DFT results

Ca-doped monoclinic ZrO2 (P21/c) with Ca on 6.25% of cation sites and charge-compensating vacancies on 3.12% of O sites, polar-phase (001) in-plane lattice, ε∥ = 0%, this phase in its lowest-energy epitaxial orientation, single quasirandom Zr30Ca2O62 supercell by HSE06 on r²SCAN+rVV10 geometries (remark: not checked against measurements; the polar phase is strongly distorted) => highest occupied electronic level measured from that of the polar Pca2_1 film, with energies lined up at the anions -0.09 eV, conduction band minimum relative to that of the polar Pca21 film (aligned at the anions) -0.45 eV
barium-doped tetragonal HfO2 (space group P42/nmc) with Ba on 6.25% of its cation sites and compensating vacancies on 3.12% of its O sites, polar-phase (001) in-plane lattice, ε∥ = -2%, this phase in its lowest-energy epitaxial orientation, single quasirandom Hf30Ba2O62 supercell by HSE06 on r²SCAN+rVV10 geometries (remark: not checked against measurements; the tetragonal cell is distorted, and is tetragonal only on average) => highest occupied electronic level measured from that of the polar Pca2_1 film, with energies lined up at the anions -0.13 eV, conduction band minimum relative to that of the polar Pca21 film (aligned at the anions) 0.18 eV
monoclinic (P21/c) HfO2 with Y on 6.25% of the cation sites and compensating vacancies on 1.56% of the O sites, clamped to the polar phase's (001) plane at +3% biaxial strain, in its own lowest orientation, one quasi-random Hf30Y2O63 cell by HSE06 on r²SCAN+rVV10 geometries (remark: not checked against measurements) => highest occupied electronic level measured from that of the polar Pca2_1 film, with energies lined up at the anions 0.07 eV, conduction band minimum relative to that of the polar Pca21 film (aligned at the anions) 0.20 eV
aluminum-doped HfO2 in the polar Pca2_1 phase, Al on 12.5% of cation sites with compensating V_O on 3.12% of O sites, polar-phase (001) in-plane lattice, ε∥ = -2%, this phase in its lowest-energy epitaxial orientation, single quasirandom Hf28Al4O62 supercell by HSE06 on r²SCAN+rVV10 geometries (remark: not checked against measurements; a more distorted form of the stress-free polar phase is lower) => highest occupied electronic level measured from that of the polar Pca2_1 film, with energies lined up at the anions -0.05 eV, conduction band minimum relative to that of the polar Pca21 film (aligned at the anions) -0.03 eV
antipolar orthorhombic (Pbca) HfO2 with Y on 6.25% of the cation sites and Nb on 6.25% of the cation sites, clamped to the polar phase's (001) plane at +2% biaxial strain, in its own lowest orientation, one quasi-random Hf28Y2Nb2O64 cell by HSE06 on r²SCAN+rVV10 geometries (remark: not checked against measurements) => highest occupied electronic level measured from that of the polar Pca2_1 film, with energies lined up at the anions -0.05 eV, conduction band minimum relative to that of the polar Pca21 film (aligned at the anions) -0.14 eV
monoclinic (P21/c) ZrO2 with Nd on 6.25% of the cation sites and compensating vacancies on 1.56% of the O sites, clamped to the polar phase's (001) plane at +2% biaxial strain, in its own lowest orientation, one quasi-random Zr30Nd2O63 cell by HSE06 on r²SCAN+rVV10 geometries (remark: not checked against measurements; 4f levels left out) => highest occupied electronic level measured from that of the polar Pca2_1 film, with energies lined up at the anions 0.07 eV, conduction band minimum relative to that of the polar Pca21 film (aligned at the anions) 0.17 eV
Sc-doped monoclinic HfO2 (P21/c) with Sc on 6.25% of cation sites and charge-compensating vacancies on 1.56% of O sites, polar-phase (111) in-plane lattice, ε∥ = +3%, this phase in its lowest-energy epitaxial orientation, single quasirandom Hf30Sc2O63 supercell by HSE06 on r²SCAN+rVV10 geometries (remark: not checked against measurements) => highest occupied electronic level measured from that of the polar Pca2_1 film, with energies lined up at the anions -0.18 eV, conduction band minimum relative to that of the polar Pca21 film (aligned at the anions) -0.06 eV
antipolar orthorhombic (Pbca) ZrO2 with Sn on 6.25% of the cation sites, clamped to the polar phase's (111) plane at -2% biaxial strain, in its own lowest orientation, one quasi-random Zr30Sn2O64 cell by HSE06 on r²SCAN+rVV10 geometries (remark: not checked against measurements) => highest occupied electronic level measured from that of the polar Pca2_1 film, with energies lined up at the anions -0.12 eV, conduction band minimum relative to that of the polar Pca21 film (aligned at the anions) -0.12 eV
polar orthorhombic (Pca21) ZrO2 with Zn on 3.12% of the cation sites and compensating vacancies on 1.56% of the O sites, clamped to the polar phase's (001) plane at +2% biaxial strain, in its own lowest orientation, one quasi-random Zr31ZnO63 cell by HSE06 on r²SCAN+rVV10 geometries (remark: not checked against measurements) => highest occupied electronic level measured from that of the polar Pca2_1 film, with energies lined up at the anions -0.04 eV, conduction band minimum relative to that of the polar Pca21 film (aligned at the anions) 0.02 eV
O-deficient monoclinic HfO2 (P21/c) with 3.12% of O sites vacant and uncompensated, Hf32O62 cell, energetically most favorable orientation of this phase when held to the polar phase's (001) plane at +2% equibiaxial strain by HSE06 on r²SCAN+rVV10 geometries (remark: not checked against measurements) => highest occupied electronic level measured from that of the polar Pca2_1 film, with energies lined up at the anions 0.30 eV, conduction band minimum relative to that of the polar Pca21 film (aligned at the anions) 0.21 eV
gallium-doped tetragonal ZrO2 (space group P42/nmc) with Ga on 12.5% of its cation sites and compensating vacancies on 3.12% of its O sites, polar-phase (001) in-plane lattice, ε∥ = 0%, this phase in its lowest-energy epitaxial orientation, single quasirandom Zr28Ga4O62 supercell by HSE06 on r²SCAN+rVV10 geometries (remark: not checked against measurements; the polar phase is strongly distorted; the tetragonal cell is distorted, and is tetragonal only on average) => highest occupied electronic level measured from that of the polar Pca2_1 film, with energies lined up at the anions -0.09 eV, conduction band minimum relative to that of the polar Pca21 film (aligned at the anions) -0.12 eV
Gd-doped monoclinic HfO2 (P21/c) with Gd on 6.25% of cation sites and charge-compensating vacancies on 1.56% of O sites, polar-phase (111) in-plane lattice, ε∥ = -2%, this phase in its lowest-energy epitaxial orientation, single quasirandom Hf30Gd2O63 supercell by HSE06 on r²SCAN+rVV10 geometries (remark: not checked against measurements; the monoclinic phase is strongly distorted; 4f levels left out) => highest occupied electronic level measured from that of the polar Pca2_1 film, with energies lined up at the anions 0.01 eV, conduction band minimum relative to that of the polar Pca21 film (aligned at the anions) 0.77 eV